Computed values

r2SCAN+U gives Na₂Ni₃O₅ [P1̄] (temperature: 300) (remark: without scattering by electrons or spins) a largest eigenvalue of κ_lat (r2SCAN+U, phonon BTE, T = 300 K) of 4.49 W m⁻¹ K⁻¹, an average lattice thermal conductivity of the isotopically pure crystal at 300 K (BTE, r2SCAN+U) of 3.86 W m⁻¹ K⁻¹, a r2SCAN+U phonon thermal conductivity in the a direction at 300 K from Boltzmann transport theory of 3.89 W m⁻¹ K⁻¹, a lattice thermal conductivity along the b axis at 300 K (BTE, r2SCAN+U) of 3.86 W m⁻¹ K⁻¹ and a κph ∥ c (300 K, BTE, r2SCAN with Hubbard U) of 3.86 W m⁻¹ K⁻¹.
r2SCAN+U predicts that Sr₃FeTiO₇ [Aea2] (temperature: 300) (remark: without scattering by spins) has a largest eigenvalue of κ_lat (r2SCAN+U, phonon BTE, T = 300 K) of 5.21 W m⁻¹ K⁻¹, an average lattice thermal conductivity of the isotopically pure crystal at 300 K (BTE, r2SCAN+U) of 4.51 W m⁻¹ K⁻¹, a r2SCAN+U phonon thermal conductivity in the a direction at 300 K from Boltzmann transport theory of 5.11 W m⁻¹ K⁻¹, a lattice thermal conductivity along the b axis at 300 K (BTE, r2SCAN+U) of 5.21 W m⁻¹ K⁻¹ and a κph ∥ c (300 K, BTE, r2SCAN with Hubbard U) of 3.20 W m⁻¹ K⁻¹.
r2SCAN+U gives Gd₃CuO₆ [P1̄] (temperature: 300) (remark: without scattering by spins) a largest eigenvalue of κ_lat (r2SCAN+U, phonon BTE, T = 300 K) of 4.18 W m⁻¹ K⁻¹, an average lattice thermal conductivity of the isotopically pure crystal at 300 K (BTE, r2SCAN+U) of 3.84 W m⁻¹ K⁻¹, a r2SCAN+U phonon thermal conductivity in the a direction at 300 K from Boltzmann transport theory of 4.13 W m⁻¹ K⁻¹, a lattice thermal conductivity along the b axis at 300 K (BTE, r2SCAN+U) of 4.04 W m⁻¹ K⁻¹ and a κph ∥ c (300 K, BTE, r2SCAN with Hubbard U) of 3.36 W m⁻¹ K⁻¹.
r2SCAN+U predicts that LiNiVO4 [P4322] (temperature: 300) (remark: without scattering by spins) has a largest eigenvalue of κ_lat (r2SCAN+U, phonon BTE, T = 300 K) of 6.71 W m⁻¹ K⁻¹, an average lattice thermal conductivity of the isotopically pure crystal at 300 K (BTE, r2SCAN+U) of 6.54 W m⁻¹ K⁻¹, a r2SCAN+U phonon thermal conductivity in the a direction at 300 K from Boltzmann transport theory of 6.39 W m⁻¹ K⁻¹, a lattice thermal conductivity along the b axis at 300 K (BTE, r2SCAN+U) of 6.39 W m⁻¹ K⁻¹ and a κph ∥ c (300 K, BTE, r2SCAN with Hubbard U) of 6.71 W m⁻¹ K⁻¹.